First-principles data

When Pb₃GeSe₈ (P2/m, #10) is calculated with r2SCAN+rVV10, the E_f is -0.1 eV per atom.

When In₆P₃Sb₂As (C2/m, #12) is calculated with DFT-LDA (remark: doubtful: it includes the strain energy of another functional's geometry), the E_f is 0.0 eV per atom.